harmonic transition-state theory on rev-vdW-DF2 run on fragmentation of adsorbed TiF₄ into adsorbed TiF₃ and one fluorine adatom on the Si-terminated (111) face of C54 TiSi₂ precovered with hydrogen at an areal density of 17.6 atoms/nm², supercell area of 1.36 nm² (remark: this method missed its lab check on clean surfaces' barriers; the surface itself rearranges; the layer has a lower arrangement that the search missed; the layer rearranges into a higher form than its reference, and a lower one may exist; the search may have missed a lower arrangement of the layer; may include a further rebuilding of the surface; may be too fast, as any rise to the separated fragments isn't counted) finished: log10(k1/s⁻¹), forward step, T = 200 °C = 1.4, log10(k1/s⁻¹), forward step, T = 300 °C = 3.1, log10(k1/s⁻¹), forward step, T = 400 °C = 4.3
harmonic transition-state theory on optB88-vdW//rev-vdW-DF2 run on reaction Mo((CH3)3CN)2Cl2* → Mo((CH3)3CN)2Cl* + Cl* on Mo(110) precovered with 5.7 CH3 per nm², supercell area of 1.75 nm² (remark: the same calculation in rev-vdW-DF2 missed its lab check on clean surfaces' barriers; a ligand has nearly left the adsorbed molecule; the saddle has no imaginary mode on a rigid slab; may be too fast, as any rise to the separated fragments isn't counted) finished: log10(k1/s⁻¹), forward step, T = 200 °C = 10.0, log10(k1/s⁻¹), forward step, T = 300 °C = 10.4, log10(k1/s⁻¹), forward step, T = 400 °C = 10.6
harmonic transition-state theory on r2SCAN+rVV10//rev-vdW-DF2 run on HfBr₃* → HfBr₂* + Br* on Si-terminated HfSi(210) (b < c < a) (remark: the same calculation in rev-vdW-DF2 missed its lab check on barriers; the saddle has no imaginary mode on a rigid slab) finished: log10(k1/s⁻¹), forward step, T = 200 °C = 4.9, log10(k1/s⁻¹), forward step, T = 300 °C = 6.2, log10(k1/s⁻¹), forward step, T = 400 °C = 7.1, log10 kb (s⁻¹ per site, unit coverages) at 300 °C = 11.4
harmonic transition-state theory on rev-vdW-DF2 run on reaction Al(CH3CH(CH2)CH3)3* → Al(CH3CH(CH2)CH3)2* + CH3CH(CH2)CH3* on Al-terminated θ-CuAl2(001) precovered with 1.6 dmap per nm², 1.83 nm² cell, dmap: 1-dimethylamino-2-propoxide (remark: this method missed its lab check on clean surfaces' barriers; the layer rearranges into a higher form than its reference, and a lower one may exist; an adsorbed state may be short-lived; it may split as it lands; the surface itself rearranges; may be too fast, as any rise to the separated fragments isn't counted) finished: log10(k1/s⁻¹), forward step, T = 200 °C = 7.1, log10(k1/s⁻¹), forward step, T = 300 °C = 7.8, log10(k1/s⁻¹), forward step, T = 400 °C = 8.4
harmonic transition-state theory on RPBE//rev-vdW-DF2 run on reaction AlH(CH3)2* → Al(CH3)2* + H* on Al-terminated RuAl(100) precovered with 1.9 dmbd per nm², 1.61 nm² cell, dmbd: 2,3-dimethylbutadiene finished: log10(k1/s⁻¹), forward step, T = 200 °C = 0.2, log10(k1/s⁻¹), forward step, T = 300 °C = 2.6, log10(k1/s⁻¹), forward step, T = 400 °C = 4.2, log₁₀ of the reaction probability per gas-surface collision at 300 °C, without blocking by the layer = -10.9
harmonic transition-state theory on RPBE//rev-vdW-DF2 run on the reaction Ir(C2H4)2(Cp)* → Ir(C2H4)2* + (Cp)* on Ir(111) precovered with 5.6 CO per nm², 1.61 nm² cell (remark: DFT didn't follow the whole path; may be too fast, as any rise to the separated fragments isn't counted; the reactant is unbound in this method, so this means little) finished: log10(k1/s⁻¹), forward step, T = 200 °C = -2.8, log10(k1/s⁻¹), forward step, T = 300 °C = -0.4, log10(k1/s⁻¹), forward step, T = 400 °C = 1.4
harmonic transition-state theory on RPBE//rev-vdW-DF2 run on Ru(CO)₄(ads) → Ru(CO)₃(ads) + CO(ads) on Ru(0001) (remark: a ligand is bound by another atom than usual; it probably has a faster way to split; an earlier saddle may be higher) finished: log10(k1/s⁻¹), forward step, T = 200 °C = 13.0, log10(k1/s⁻¹), forward step, T = 300 °C = 13.1, log10(k1/s⁻¹), forward step, T = 400 °C = 13.1, log10 kb (s⁻¹ per site, unit coverages) at 300 °C = 6.1
harmonic transition-state theory on rev-vdW-DF2 run on reaction Co(EtCp)2* → Co(EtCp)* + (EtCp)* on Si-terminated CoSi2(111) precovered with 2.7 N(CH3)2 per nm², supercell area of 1.49 nm² (remark: this method missed its lab check on clean surfaces' barriers; may be too fast, as any rise to the separated fragments isn't counted) finished: log10(k1/s⁻¹), forward step, T = 200 °C = -14.3, log10(k1/s⁻¹), forward step, T = 300 °C = -9.7, log10(k1/s⁻¹), forward step, T = 400 °C = -6.5, log₁₀ of the reaction probability per gas-surface collision at 300 °C, without blocking by the layer = -17.2
harmonic transition-state theory on optB88-vdW//rev-vdW-DF2 run on elementary step Rh(acac)3* → Rh(CH₃C(O)CHC(CH₂)O)(acac)2* + H* on Rh(211) with 11.2 B nm⁻² preadsorbed, 1.78 nm² cell, acac: acetylacetonate (remark: the same calculation in rev-vdW-DF2 missed its lab check on clean surfaces' barriers; the surface itself rearranges; may be too fast, as any rise to the separated fragments isn't counted) finished: log10(k1/s⁻¹), forward step, T = 200 °C = 5.1, log10(k1/s⁻¹), forward step, T = 300 °C = 6.4, log10(k1/s⁻¹), forward step, T = 400 °C = 7.3
harmonic transition-state theory on optB88-vdW//rev-vdW-DF2 run on the reaction Ni(iPr-amd)2* → Ni(iPr-amd)* + iPr-amd* on Al-terminated Ni2Al3(10-11), iPr-amd: N,N'-diisopropylacetamidinate (remark: the same calculation in rev-vdW-DF2 missed its lab check on barriers) finished: log10(k1/s⁻¹), forward step, T = 200 °C = 7.6, log10(k1/s⁻¹), forward step, T = 300 °C = 8.7, log10(k1/s⁻¹), forward step, T = 400 °C = 9.4, log10 kb (s⁻¹ per site, unit coverages) at 300 °C = -4.1, log10 of the reactive sticking probability at 300 °C = 0.0
harmonic transition-state theory on RPBE//rev-vdW-DF2 run on reaction C6H6* → cyclo[CCHCHCHCHCH]* + H* on Si-terminated Mo5Si3(110) (remark: the reactant is unbound in this method, so this means little) finished: log10(k1/s⁻¹), forward step, T = 200 °C = 10.0, log10(k1/s⁻¹), forward step, T = 300 °C = 10.8, log10(k1/s⁻¹), forward step, T = 400 °C = 11.4
harmonic transition-state theory on rev-vdW-DF2 run on the reaction Pt(CH3)2(CO)2* + H* → Pt(CH3)(CO)2* + CH4* on Si-terminated PtSi(011) (axes b < a < c) precovered with 2.5 H per nm², 1.58 nm² cell (remark: this method missed its lab check on clean surfaces' barriers; it may split as it lands; may be too fast, as any rise to the separated fragments isn't counted) finished: common logarithm of the rate constant of the forward reaction in s⁻¹ per site, at 200 °C and unit coverages = 1.4, common logarithm of the rate constant of the forward reaction in s⁻¹ per site, at 300 °C and unit coverages = 3.5, common logarithm of the rate constant of the forward reaction in s⁻¹ per site, at 400 °C and unit coverages = 4.9
harmonic transition-state theory on r2SCAN+rVV10//rev-vdW-DF2 run on Al(CH₃)BrCl(ads) → Al(CH₃)Br(ads) + Cl(ads) on Al-terminated D023-ZrAl₃(110) (remark: the same calculation in rev-vdW-DF2 missed its lab check on barriers) finished: log10(k1/s⁻¹), forward step, T = 200 °C = 10.8, log10(k1/s⁻¹), forward step, T = 300 °C = 11.1, log10(k1/s⁻¹), forward step, T = 400 °C = 11.3, log10 kb (s⁻¹ per site, unit coverages) at 300 °C = 10.9, log10 of the reactive sticking probability at 300 °C = 0.0
harmonic transition-state theory on RPBE//rev-vdW-DF2 run on reaction Hf(N(CH3)2)2CpN* → Hf(N(CH3)2)CpN* + N(CH3)2* on Hf/N-terminated HfN(100) finished: log10(k1/s⁻¹), forward step, T = 200 °C = 7.8, log10(k1/s⁻¹), forward step, T = 300 °C = 8.7, log10(k1/s⁻¹), forward step, T = 400 °C = 9.4, log10 kb (s⁻¹ per site, unit coverages) at 300 °C = 0.6
harmonic transition-state theory on r2SCAN+rVV10//rev-vdW-DF2 run on the reaction CHCHCHCHCHC* → CHCCHCHCHC* + H* on Pt(111) (remark: the same calculation in rev-vdW-DF2 missed its lab check on barriers) finished: log10(k1/s⁻¹), forward step, T = 200 °C = 3.7, log10(k1/s⁻¹), forward step, T = 300 °C = 5.5, log10(k1/s⁻¹), forward step, T = 400 °C = 6.9, log10 kb (s⁻¹ per site, unit coverages) at 300 °C = 3.1
harmonic transition-state theory on rev-vdW-DF2 run on splitting of CH₃N(CH₃)CHCH₂* into N(CH₃)₂* and CH₂CH* on the (010) face of NiSi terminated by nickel and silicon (b the shortest axis, c the longest) (remark: this method missed its lab check on barriers) finished: log10(k1/s⁻¹), forward step, T = 200 °C = 5.5, log10(k1/s⁻¹), forward step, T = 300 °C = 6.9, log10(k1/s⁻¹), forward step, T = 400 °C = 8.0, log10 kb (s⁻¹ per site, unit coverages) at 300 °C = 2.1, log10 of the reactive sticking probability at 300 °C = 0.0
harmonic transition-state theory on r2SCAN+rVV10//rev-vdW-DF2 run on reaction ZrCp2Cl* → ZrCp2* + Cl* on Si-terminated ZrSi2(021) (axes c < a < b) (remark: the same calculation in rev-vdW-DF2 missed its lab check on barriers) finished: log10(k1/s⁻¹), forward step, T = 200 °C = 4.7, log10(k1/s⁻¹), forward step, T = 300 °C = 6.1, log10(k1/s⁻¹), forward step, T = 400 °C = 7.1, log10 kb (s⁻¹ per site, unit coverages) at 300 °C = 1.6
harmonic transition-state theory on r2SCAN+rVV10//rev-vdW-DF2 run on reaction Ti(CH3)(Cp)* → Ti(CH3)* + (Cp)* on Si/Ti-terminated Ti5Si3(0001) (remark: the same calculation in rev-vdW-DF2 missed its lab check on barriers; run without spin, with rev-vdW-DF2's change with spin added; the program warned about an electronic state; the saddle has no imaginary mode on a rigid slab) finished: log10(k1/s⁻¹), forward step, T = 200 °C = 4.4, log10(k1/s⁻¹), forward step, T = 300 °C = 5.9, log10(k1/s⁻¹), forward step, T = 400 °C = 7.0, log10 kb (s⁻¹ per site, unit coverages) at 300 °C = 8.9
harmonic transition-state theory on r2SCAN+rVV10//rev-vdW-DF2 run on MoBr* → Mo* + Br* on Si-terminated Mo₃Si(110) with 14.8 Si/nm² preadsorbed, supercell area of 1.35 nm² (remark: the same calculation in rev-vdW-DF2 missed its lab check on clean surfaces' barriers; the surface itself rearranges; the layer has a lower arrangement that the search missed; the layer rearranges into a higher form than its reference, and a lower one may exist) finished: log10(k1/s⁻¹), forward step, T = 200 °C = 3.1, log10(k1/s⁻¹), forward step, T = 300 °C = 4.9, log10(k1/s⁻¹), forward step, T = 400 °C = 6.2, log10 kb (s⁻¹ per site, unit coverages) at 300 °C = 13.1
harmonic transition-state theory on optB88-vdW//rev-vdW-DF2 run on surface decomposition of AlClF₂* to AlClF* + F* on the Al termination of NiAl(100) (remark: the same calculation in rev-vdW-DF2 missed its lab check on barriers) finished: log10(k1/s⁻¹), forward step, T = 200 °C = 8.8, log10(k1/s⁻¹), forward step, T = 300 °C = 9.6, log10(k1/s⁻¹), forward step, T = 400 °C = 10.1, log10 kb (s⁻¹ per site, unit coverages) at 300 °C = 9.5, log10 of the reactive sticking probability at 300 °C = 0.0
harmonic transition-state theory on r2SCAN+rVV10//rev-vdW-DF2 run on reaction Ti(N(CH3)2)2Cl2* → Ti(N(CH3)2)2Cl* + Cl* on Al-terminated Al3Ti(110) precovered with 7.1 CH3 per nm², supercell area of 1.4 nm² (remark: the same calculation in rev-vdW-DF2 missed its lab check on clean surfaces' barriers; an adsorbed state may be short-lived; the layer has a lower arrangement that the search missed; the layer rearranges into a higher form than its reference, and a lower one may exist; the search may have missed a lower arrangement of the layer; the layer is metastable; only an estimate, as no saddle converged; may be too fast, as any rise to the separated fragments isn't counted) finished: log10(k1/s⁻¹), forward step, T = 200 °C = 5.1, log10(k1/s⁻¹), forward step, T = 300 °C = 6.2, log10(k1/s⁻¹), forward step, T = 400 °C = 7.0
harmonic transition-state theory on optB88-vdW//rev-vdW-DF2 run on the reaction SiHI3* → SiI3* + H* on Si-terminated hexagonal MoSi2(10-11) (remark: the same calculation in rev-vdW-DF2 missed its lab check on barriers; the saddle is mainly another motion than the bond's breaking; further bonds break past the saddle) finished: log10(k1/s⁻¹), forward step, T = 200 °C = 11.4, log10(k1/s⁻¹), forward step, T = 300 °C = 11.7, log10(k1/s⁻¹), forward step, T = 400 °C = 11.9, log10 of the reactive sticking probability at 300 °C = 0.0